Calculated properties

Ba3Mo2O8 [C2] by r2SCAN+U => calculated Kane energy parameter of the lowest vertical band-to-band transition 0.00 eV, calculated offset of the absorption edge above Eg 0.12 eV, birefringence (λ = 589 nm) 0.030, n at 589 nm 2.19
K2AgRhI6 [P-3m1] by r2SCAN+rVV10 => calculated Kane energy parameter of the lowest vertical band-to-band transition 0.00 eV
In2Se5 [C2/m] by r²SCAN => calculated Kane energy parameter of the lowest vertical band-to-band transition 0.52 eV
tetradymite-type Sb2Te2Se [R-3m] by r2SCAN+D4 => calculated Kane energy parameter of the lowest vertical band-to-band transition 0.89 eV
Mg3MoO6 [R-3] by r²SCAN => calculated Kane energy parameter of the lowest vertical band-to-band transition 0.00 eV
tribarium silicate [I4/mcm], gap: HSE06, wavelength: 589, thickness: 500 by r²SCAN => calculated Kane energy parameter of the lowest vertical band-to-band transition 0.00 eV
ordered Sb2Te1.5Se1.5 [Pmc21] by r²SCAN => calculated Kane energy parameter of the lowest vertical band-to-band transition 0.27 eV
chalcostibite copper antimony disulphide [Pnma] by r2SCAN+rVV10 => calculated Kane energy parameter of the lowest vertical band-to-band transition 0.14 eV
olivine magnesium manganese orthosilicate by r2SCAN+U => calculated Kane energy parameter of the lowest vertical band-to-band transition 0.11 eV, calculated offset of the absorption edge above Eg 1.06 eV, birefringence (λ = 589 nm) 0.006, n at 589 nm 1.77
Cu5O2(PO4)2 [P-1] by r2SCAN+U => calculated Kane energy parameter of the lowest vertical band-to-band transition 0.01 eV, calculated offset of the absorption edge above Eg 0.15 eV, birefringence (λ = 589 nm) 0.271, n at 589 nm 2.30
Li2TiTeO6 [P2/c] by r²SCAN => calculated Kane energy parameter of the lowest vertical band-to-band transition 0.00 eV
Cd2Ge7O16 [P-4b2], gap: HSE06, wavelength: 589, thickness: 500 by r²SCAN => calculated Kane energy parameter of the lowest vertical band-to-band transition 1.37 eV
CuNbO3 [C2/m], gap: HSE06, wavelength: 589, thickness: 500 by r²SCAN => calculated Kane energy parameter of the lowest vertical band-to-band transition 0.04 eV
SrNi4O8 [R-3m] by r2SCAN+U => calculated Kane energy parameter of the lowest vertical band-to-band transition 0.00 eV, calculated offset of the absorption edge above Eg 0.71 eV, birefringence (λ = 589 nm) 1.613, n at 589 nm 3.61
ordered Ga0.5Al0.5N [Pna21] by r2SCAN+rVV10 => calculated Kane energy parameter of the lowest vertical band-to-band transition 4.22 eV
Ag2BeSiS4 [I-4], gap: G0W0, wavelength: 248, thickness: 500 by r2SCAN+rVV10 => calculated Kane energy parameter of the lowest vertical band-to-band transition 1.96 eV